Simulation summary

rutile TiO2 (P42/mnm), interstitial H, net spin 0 μB at charge +1 and 1 μB at charge 0 by HSE06 (remark: depends on the cell's size; from an extrapolated curve; such values missed their lab check) -> relaxation energy in charge state 0, from the equilibrium geometry of charge state +1 0.86 eV, Huang-Rhys parameter for charge state 0, from the relaxed geometry of charge state +1 25
rhombohedral BaTiO3 (R3m), Ir on Ba's site by HSE06 (remark: this charge state isn't settled) -> nearest-neighbour Ir–O distance, charge state +7 1.81 Å, Ir off-site displacement, q = +7 0.94 Å
CuAu-type InGaAs2, Au_Ga, N↑ − N↓ equivalent to 0 μB at q = 0 and 1 μB at q = -1 by r²SCAN (remark: the spin is unsure; from an extrapolated curve; such barriers missed their lab check, and real ones can be far lower) -> hole capture barrier E_b (classical, CCD, initial charge state q = -1) 0.12 eV
Mo(C6H6)2 on Si-terminated tetragonal MoSi2(112) with 6.1 preadsorbed Cl atoms per nm², 1.65 nm² surface supercell by r2SCAN+rVV10//rev-vdW-DF2 (remark: the same calculation in rev-vdW-DF2 missed its lab check on clean surfaces; the surface itself rearranges; includes a transfer of charge that depends on the cell, and is probably overstated; the search may have missed a lower arrangement of the layer; may include a further rebuilding of the surface) -> E_ads (negative if bound) -1.56 eV, ΔE_ads relative to the clean surface (positive = weaker adsorption) -0.44 eV
a shorted capacitor of wurtzite Al0.86B0.14N (0001) between N-ended TaN(111) electrodes, 8 cation planes thick, ordered alloy with zigzag chains of the rarer cation, rock-salt TaN strained to fit the film, single domain by r2SCAN+rVV10 (remark: not checked against measurements) -> mean out-of-plane polar shift between the cation and anion sublattices in the bulk 0.56 Å
a-GaZnO (Ga:Zn = 2:1), Zn atom (bonded to 4 O; 1.76 Å from the defect) at an O vacancy (charge +2; the missing O was bonded to 2 Ga and 1 Zn; nearest metals Zn at 1.8 Å, Ga at 2.1 Å, Ga at 2.6 Å, Zn at 3.0 Å and Ga at 3.3 Å) by LAK on r2SCAN geometries (remark: such values missed their lab check; a learned potential made the glass; the sign means little, as η is near 1) -> zinc-67 quadrupolar coupling C_Q 12.2 MHz
Au (Fm-3m), one chlorine atom captured by a single vacancy, nearest neighbors of Cl: 12 Au by r2SCAN+rVV10 on rescaled r2SCAN geometries (remark: not checked against measurements; the small cell strains the interstitial, raising its energy) -> interstitial Cl–vacancy binding energy without zero-point correction (positive = attractive) 2.72 eV, Cl–vacancy binding energy (relative to interstitial Cl, positive for attraction, with r2SCAN ZPE correction) 2.74 eV
zinc-blende ZnSe (F-43m), Ti_Zn, lowest-energy configuration for each charge state by DD-r2SCAN (remark: not checked against measurements) -> defect relaxation volume in charge state +2 at E_F = E_VBM 14.4 Å3, relaxation volume at charge +2, Fermi level at the bottom of the conduction band 36.8 Å3, rate of change of the formation energy with equibiaxial tensile strain in (001), charge +2, Fermi level at the top of the valence band -49 meV/%, formation energy change per unit tensile strain under [110] uniaxial stress, q = +2, E_F at the valence band maximum -25 meV/%
pre-reaction complex of the gas-phase protolysis Pt(CH3O)(CH3)(CO)2 + CH3OH → Pt(CH3O)2(CO)2 + CH4, in the singlet electronic state by r2SCAN-D4//ωB97X-D3(BJ) (remark: not checked against measurements) -> H − H(separated reactants) at 298 K -34.4 kJ/mol
amorphous HfOF2, reaction Hf* + 4 F* + 3 Zn(C2H5)2(g) → Hf vacancy + HfF(C2H5)3(g) + 3 ZnF(C2H5)(g) at a top Hf atom (originally bonded to 6 F), 1.39 nm² cell by HSE06-D3(BJ)//r2SCAN+rVV10 (remark: r2SCAN+rVV10 missed its lab check on which materials etch; one site of one small amorphous model) -> total reaction energy per atom removed 6.03 eV
4H-SiC (P6_3mc), Si_C–Al_Si complex, on the quasi-cubic site of C and the quasi-cubic site of Si, net spin 1 μB at charge 0 and 0 μB at charge -1 by r2SCAN + one-dimensional multiphonon theory with HSE06 coupling (remark: the pair isn't bound at some charges; other routes probably dominate; such values missed their lab check badly, and real capture can be far faster) -> electron-capture cross section of the 0 charge state at 300 K, direct multiphonon process 3.8e-21 cm²
TiN (Fm-3m), Ni substituting for Ti at the cation-centred (111) coherent twin boundary by r²SCAN -> Q_Bader(Ni), far from the fault 1.08 e, relaxation volume far from the fault -0.7 Å3
oxygen interstitial close to the amorphous HfO2/amorphous Al2O3 interface, charge-dependent bonding (+2: 3 Hf + 1 O, -2: 4 Hf), 5.8 Å within a-HfO2 from interface 1 by HSE06 (remark: one site in one model; this method missed its lab check) -> effective U for charge state +1 -0.38 eV
loss of H from cyclo[CH2CHCHCHCHCH](a) to yield C6H6(a) + H(a) on Ir(100) by optB88-vdW//rev-vdW-DF2 (remark: the same calculation in rev-vdW-DF2 missed its lab check) -> forward activation barrier from the adsorbed reactant 0.67 eV
W segregated to the coincidence interface between Rh(111) and N-terminated wurtzite AlN(000-1), 0.75 nm² of interface per solute atom, surface cell ratio 4:3, relative rotation 30°, residual AlN strain -0.1% / -0.1% by r²SCAN (remark: not checked against measurements; an idealized interface, with no sites tried inside the AlN) -> surface segregation energy E_seg^surf relative to substitution in bulk Rh, solute on the Rh fracture surface (negative if bound) -0.37 eV
In2O3 with an amorphous structure, In atom (bonded to 6 O; 3.80 Å from the defect) at an O vacancy (charge 0; the missing O was bonded to 4 In; nearest metals In at 1.7 Å, In at 2.2 Å, In at 2.3 Å, In at 2.6 Å and In at 3.8 Å) by LAK on r2SCAN geometries (remark: such values missed their lab check, which had only other elements; a learned potential made the glass; it may ionize in a larger cell; includes a lasting rearrangement of the glass) -> ¹¹⁵In NMR quadrupolar coupling parameter C_Q 157 MHz
3-atom Sn cluster on β-Si3N4(10-10) with 4.5 NH2 and 4.5 NH per nm², before reaction with the surface by PBEsol (remark: the same calculation in r2SCAN+rVV10 missed its lab check; may include a change of the surface itself) -> E(heaped or upright) − E(flat-lying) -0.04 eV
pristine MgO (100) facet, C atom (bonded to H, O and 2 C) of intact adsorbed AlMe2(OiPr), areal coverage of 0.71 per square nanometer by HSE06 ΔSCF on r2SCAN+rVV10 geometries (remark: not checked against measurements) -> C 1s CLS (zero at C attached to H, O and 2 C in gas-phase Me2AlOiPr) -0.96 eV
amorphous 2:1:2 indium-gallium-zinc oxide, Ga atom (bonded to 4 O at 1.80 to 1.88 Å), pristine, quenched model 7 by r2SCAN with semicore states (remark: such values missed their lab check; a learned potential made the glass) -> ⁷¹Ga quadrupole coupling constant (C_Q) -17.4 MHz
zircon (ZrSiO4), Va_O, N↑ − N↓ equivalent to 0 μB at q = 0 and 1 μB at q = -1 by r²SCAN (remark: from an extrapolated curve; such values missed their lab check) -> relaxation energy in charge state -1, from the equilibrium geometry of charge state 0 0.60 eV, Huang-Rhys parameter for charge state -1, from the relaxed geometry of charge state 0 13
W2C (P-31m), vacancy-mediated migration of Hf, W-site species + V_W pair, chemical-potential range cut off by elemental precipitation or spontaneous vacancies, stability against other compounds not imposed by optB86b-vdW on r2SCAN geometries (remark: the same calculation in r2SCAN missed its lab check; diffusion in real samples may be far faster) -> Q with thermal equilibrium vacancies (W-rich limit) 4.64 eV, Q with thermal equilibrium vacancies (C-rich limit) 4.57 eV
gas-phase oxidative addition Rh(MeCp) + SiH4 → RhH(MeCp)(SiH3) by PW6B95-D3(BJ)//ωB97X-D3(BJ) (remark: the same calculation in ωB97M-V missed its lab check on transition metals' reaction enthalpies; a species has a lower isomer) -> H(products) − H(reactants) at 298 K -162.0 kJ/mol
Re solute diffusion in the bcc Mo lattice by RPBE (remark: the same calculation in r2SCAN missed its lab check) -> migration barrier of the Re_Mo–V_Mo complex 1.44 eV
Ru4 on F-terminated α-Al2O3(0001) (bridging F density 15.3 nm⁻²), before reaction with the surface by HSE06+D3(BJ)//r2SCAN+rVV10 (remark: the same calculation in r2SCAN+rVV10 missed its lab check; its magnetic state differs between methods) -> E(heaped or upright) − E(flat-lying) 0.06 eV